Calculated properties

We ran DFT (PBE) on Cs2RbGdI6 (No. 146) and found that its cell volume per atom is 57.5 A^3/atom.